Computed values

We ran DFT-r2SCAN on the (100) surface of SrZn2Sn2 (P21/m) (ending in Sn over SrZnSn) and found that its specific surface energy is 0.66 J m⁻².